When CuRh3 (Pm-3m) is calculated with WC (remark: doubtful: it includes the strain energy of another functional's geometry), the energy of mixing from Rh and Cu in the Fm-3m structure is 113.2 meV/atom.